Calculated properties

crystal & space group & system & lab value & functional & result \\
\hline
elpasolite Cs2LiLaCl6 & Fm-3m & - & - & time-dependent LDA & main EELS peak energy (TDDFT) 22.8 eV \\
Zr$_6$P$_2$O & C2/m & - & - & r²SCAN+rVV10 & enthalpy of formation -1.47 eV/atom \\
Mg$_2$PtO$_4$ & Imma & temperature: 300, grain: 20 & - & DFT (r2SCAN) & phonon thermal conductivity κ$_{ph}$ in the direction where it is highest, from the Boltzmann equation with r2SCAN at 300 K 68.49 W/(m K); κ$_L$ (avg., isotopically pure, 300 K, r2SCAN-BTE) 44.65 W/(m K); relative weight of four-phonon processes in the scattering of heat-conducting phonons at 300 K (r2SCAN Boltzmann transport) 3 %; phonon mean free path at which the normalized cumulative κ$_L$ reaches 0.5 (BTE with r2SCAN, T = 300 K) 148.8 nm \\
NaTmTl4Pb2 & I4/mmm & - & - & PBEsol, quasi-harmonic to first order & mean linear thermal expansivity at 300 K calculated with the PBEsol functional 25.4 ×10⁻⁶ K⁻¹; average Grüneisen parameter at 300 K (PBEsol) 2.13 \\
GeSiBr & P$\bar{3}$m1 & - & - & DFT (r2SCAN) & m$_e$* 0.25 mₑ \\
Bi$_2$O$_2$S (bismuth oxysulfide) & Pnnm & - & - & r²SCAN+D4 & average volume per atom 17.7 A^3/atom \\
KF$_3$ & R$\bar{3}$m & - & - & hybrid DFT (HSE06) & calculated minimum direct energy gap 4.32 eV \\
CsCdAuSe$_2$ & Cmme & - & - & DFT (r2SCAN) & electronic dielectric constant 5.33 \\
KNbB2O6 & Pmn21 & - & - & DFT (r2SCAN) & calculated density 3.06 g/cm³; formation energy ΔE$_{cp}$ relative to the most competing phases 10 meV atom⁻¹; cohesive energy E$_c$ 6.37 eV/atom \\
LiCl$_3$ & Pnma & - & - & time-dependent r²SCAN & main EELS peak energy (TDDFT) 20.5 eV \\
ScCuAsP & P4/nmm & - & - & r²SCAN+rVV10 & enthalpy of formation -0.87 eV/atom \\
zinc-blende gallium arsenide & F$\bar{4}$3m & - & electron mass = 0.0665 m_e (zincblende) & DFT (r2SCAN) & m$_e$* 0.06 mₑ \\
ThPaPt$_2$ & P2$_1$/c & - & - & DFT (r2SCAN) & average volume per atom 23.4 A^3/atom \\
Sn2TeSe & Ama2 & - & - & r²SCAN+rVV10 & enthalpy of formation -0.35 eV/atom \\
ZnSb2 & C2221 & - & - & r²SCAN+rVV10 & average volume per atom 32.3 A^3/atom \\
KNaBe2F6 & P1 & gap: HSE06, wavelength: 589, thickness: 500 & - & r²SCAN+rVV10 with independent particles and HSE06's gap & high-frequency dielectric constant ε$_∞$ in the independent-particle approximation 1.73 \\
CaGeN$_2$ & Pna2$_1$ & - & - & a learned potential, Reuss's bound at 300 K, on a structure that the potential relaxed and DFT didn't & MLIP-predicted bulk modulus (Reuss average) at 300 K 80.1 GPa \\
antiperovskite K$_3$OBr & - & - & - & r²SCAN+rVV10 & low-frequency dielectric constant 10.8 \\
KNi$_3$PbS$_2$ & R$\bar{3}$m & - & - & DFT (r2SCAN) & calculated E$_g$ 0.00 eV \\
MgZrAu$_2$ & Fm$\bar{3}$m & - & - & DFT (PBEsol) & calculated density 11.53 g/cm³; density of states at the Fermi level 0.47 per eV per atom \\
YbSnGe & Cmcm & - & - & DFT (r2SCAN) & enthalpy of formation -0.52 eV/atom \\
Li$_2$MgPdO$_3$ & Pmm2 & - & - & DFT (r2SCAN) & enthalpy of formation -1.85 eV/atom \\
Re$_5$RuB$_2$ & Cm & - & - & DFT (r2SCAN) & average volume per atom 12.2 A^3/atom \\
Li3Y(BO3)2 & P21/c & - & - & r²SCAN, of the electrons alone, at long wavelengths & refractive index n 1.680; birefringence Δn 0.041 \\
SnAsI & R3m & - & - & HSE06+D3 & enthalpy of formation -0.16 eV/atom \\
Zn$_3$ScAlO$_6$ & R3m & - & - & hybrid DFT (HSE06) & calculated minimum direct energy gap 3.90 eV \\
TlP$_2$N$_3$F$_2$ & P321 & - & - & DFT (r2SCAN) & average volume per atom 13.8 A^3/atom \\
LiHg3 & Pm-3m & - & LiHg3 (DO_19, P63/mmc): band gap = 0 eV (a metal, no gap) & DFT (r2SCAN) & calculated E$_g$ 0.00 eV \\
Na$_3$MgPd$_2$Cd$_4$ & P4/mbm & - & - & DFT (r2SCAN) & average volume per atom 21.9 A^3/atom \\
CaLuTe$_2$ & R$\bar{3}$m & - & - & DFT (r2SCAN) & r2SCAN resistivity of a square wire of width 8 nm at 300 K 49.7 μΩ-cm \\
SrPt$_2$As$_2$ & P2$_1$/c & - & - & DFT (r2SCAN) & magnetic moment per atom 0.00 μ_B/atom \\
Ag$_3$Ir(CN)$_6$ (silver hexacyanoiridate) & Cm & - & - & DFT (r2SCAN) & calculated minimum direct energy gap 4.10 eV \\